At the DFT-r2SCAN level, Pd14CuGe (Amm2) shows a net magnetic moment of 0.17 μB/atom.